DFT results

monoclinic Y5SbS5 (No. 12)
functional: r2SCAN+rVV10
remark: metallic, and in good metals electrons carry most of the heat
bulk-to-shear modulus ratio: 1.59
vl: 5.47 km s⁻¹
shear wave velocity: 3.20 km s⁻¹
mean acoustic wave velocity: 3.55 km s⁻¹
Debye temperature TD: 363 K
minimum lattice contribution to the thermal conductivity: 0.78 W m-1 K-1

triclinic C16H18S2 (No. 2)
functional: r2SCAN+rVV10
Bader partial charge averaged over C sites: -0.05 e
Bader partial charge averaged over H sites: 0.04 e
Bader partial charge averaged over S sites: 0.04 e

monoclinic SrNpN3 (No. 12)
functional: r2SCAN
DOS effective mass md* of the conduction band: 21 mₑ
electron effective density of states (Nc) at room temperature: 2.4e+21 per cm³
energy offset of the second conduction band from the first: 0.15 eV
hole effective mass mh*: 0.40 mₑ
effective hole mass for density of states calculations: 1.2 mₑ
Nv at room temperature: 3.3e+19 per cm³

monoclinic NiSi (No. 12)
functional: r2SCAN
n(Ni 3d) per atom summed over filled states: 8.9
EF-referenced center of mass of the occupied Ni 3d partial DOS: -2.86 eV
n(Si 3p) per atom summed over filled states: 2.9
EF-referenced center of mass of the occupied Si 3p partial DOS: -5.10 eV

Ba3Cu3Ga8 (Immm)
functional: r2SCAN
λ at the reflectance dip: 720 nm
reflectance at the dip minimum: 54 %

hexagonal InNb6Te8 (No. 174)
functional: r2SCAN
density of states at the Fermi energy: 0.34 per eV per atom

rhombohedral Hf2Mn3Ni (No. 166)
functional: r2SCAN
Hf 5d contribution to N(EF) in states per eV per Hf atom: 0.63
Mn 3d contribution to N(EF) in states per eV per Mn atom: 0.50
Ni 3d contribution to N(EF) in states per eV per Ni atom: 0.34

trigonal MnTcBr6 (No. 162)
functional: r2SCAN+U+rVV10
n(Mn 3d) per atom summed over filled states: 5.2
centre of gravity of the occupied Mn 3d states with respect to the top of the valence band: -3.22 eV
n(Tc 4d) per atom summed over filled states: 5.3
centre of gravity of the occupied Tc 4d states with respect to the top of the valence band: -2.98 eV
n(Br 4p) per atom summed over filled states: 5.3
centre of gravity of the occupied Br 4p states with respect to the top of the valence band: -2.15 eV

cubic RhPSe (No. 198)
functional: HSE06
calculated band gap: 1.85 eV

hexagonal Ca3NiGa3Ge2 (No. 189)
functional: r2SCAN
(ρλ)_max (worst transport axis): 30.6 ×10⁻¹⁶ Ω m²

rhombohedral Cr2Se3 (No. 148)
functional: r2SCAN
magnetic moment at the Se site: -0.14 Bohr magnetons

triclinic FeSnF4 (No. 2)
functional: r2SCAN+U
slope of ln(magnetic moment) vs. ln(volume): 0.02
bulk modulus B: 34.5 GPa

Rb2Mn3O4 (C2/c)
functional: r2SCAN+U
magnetic moment: 0.00 μB/atom

orthorhombic NaBC4O8 (No. 63)
functional: r2SCAN + spin-orbit coupling
valence-band spin splitting Δv: 0.00 meV
linear spin-splitting coefficient for holes: 0.00 eV Å
spin splitting ΔCB: 0.00 meV
spin-splitting parameter α of the conduction band: 0.00 eV Å

SrCaGa2Si2 (P63/mmc)
functional: r2SCAN
stiffness coefficient c11: 141 GPa
stiffness coefficient c12: 40.2 GPa
stiffness coefficient c13: 28.1 GPa
stiffness coefficient c33: 69.1 GPa
stiffness coefficient c44: 45.2 GPa

SrNiIn4 (Cmcm)
functional: r2SCAN
bulk modulus K: 56 GPa